DFT results

crystal	symmetry	system	theory	result
hexagonal InTe	No. 194	(0001) biaxial strain, ε = -3.6%	PBE+D3(BJ)	lowest ω_opt(Γ) (< 0 if imaginary) 17.69 cm⁻¹
rhombohedral Rb₅AuSb₂	No. 166	-	MACE-MPA-0 (machine-learned potential)	lowest ω_opt(Γ) (< 0 if imaginary) 31.86 cm⁻¹
HfTiNi2Sn2	Pmn21	+4.5% biaxial strain in the (100) plane, other dimensions held	PET-MAD-S 1.6 (machine-learned potential)	lowest ω_opt(Γ) (< 0 if imaginary) 71.01 cm⁻¹
EuZnSi	Immm	-	MACE-MPA-0 (machine-learned potential)	lowest ω_opt(Γ) (< 0 if imaginary) 55.60 cm⁻¹
orthorhombic In₅AlN₆	No. 25	-	r²SCAN	lowest ω_opt(Γ) (< 0 if imaginary) 67.94 cm⁻¹
tetragonal CuAlCl₄	No. 112	uniaxially strained by +1% along [001], zero transverse strain	PBEsol	lowest ω_opt(Γ) (< 0 if imaginary) 52.54 cm⁻¹; ⟨ε∞⟩ 3.150; mean long-wavelength refractive index 1.775; Δn (ne − no) 0.050
BO₂N	-	two-dimensional crystal, uniaxially strained in-plane by -1%, normal to a shortest lattice vector	PBEsol	lowest ω_opt(Γ) (< 0 if imaginary) 211.1 cm⁻¹
orthorhombic GaAlPSb	No. 25	-	PET-MAD-S 1.6 (machine-learned potential)	lowest ω_opt(Γ) (< 0 if imaginary) 80.11 cm⁻¹
CdZn3S2Se2	P3m1	-1.2% biaxial strain in the (0001) plane	PBE	lowest ω_opt(Γ) (< 0 if imaginary) 34.68 cm⁻¹
ScAl2	Fd-3m	on the lattice of YAl2	PBE	lowest ω_opt(Γ) (< 0 if imaginary) 136.1 cm⁻¹
cubic PtNiSi	No. 216	pressurized to 10 GPa	MACE-MPA-0 (machine-learned potential)	lowest ω_opt(Γ) (< 0 if imaginary) 173.0 cm⁻¹
cubic MoNiSi	No. 216	-	PBE	lowest ω_opt(Γ) (< 0 if imaginary) 234.6 cm⁻¹